optB88-vdW gives SnMoSe4 (tin molybdenum selenide) in P-3m1, trigonal a volume per atom of 24 Å3/atom. PET-OMat-S+D3(BJ) (machine-learned potential) predicts that TiMoCo2Si2 (titanium molybdenum cobalt silicide) in Pmc21, orthorhombic has a volume per atom of 12 Å3/atom. PBEsol gives MnFePtPd5 intermetallic in Pmmm, orthorhombic a volume per atom of 14 Å3/atom. PET-OMAD-S (machine-learned potential) predicts that perovskite BaZrS3 in Pnma, orthorhombic (+1% isotropic strain within the (100) plane) has a volume per atom of 24 Å3/atom. PBE+U predicts that RbFeRhF6 (rubidium iron rhodium fluoride) in Imma, orthorhombic has a volume per atom of 16 Å3/atom. optB88-vdW gives ordered In0.5Al0.5P0.5Sb0.5 in Pmm2, orthorhombic (under uniaxial strain of +2.25% in the [100] direction) a volume per atom of 29 Å3/atom. PET-OMAD-S (machine-learned potential) predicts that ordered Sn0.5Ge0.5 in Imm2, orthorhombic (+0.5% isotropic strain within the (001) plane) has a volume per atom of 29 Å3/atom. PBEsol predicts that GeWO5 in Pm, monoclinic has a volume per atom of 11 Å3/atom.